compound; space group; case; functional; remark; result
Sr3RhIn3Sn2; P-62m, No. 189; (10-10)-oriented surface, 6.7 Å film; PBEsol; -; surface energy 0.78 J/m²
Ca6Pd5Ag; Cmmm, No. 65; (010)-oriented surface, 22.3 Å film; r²SCAN; doubtful; density of states within about 0.2 eV of the Fermi level 0.278 states/eV per atom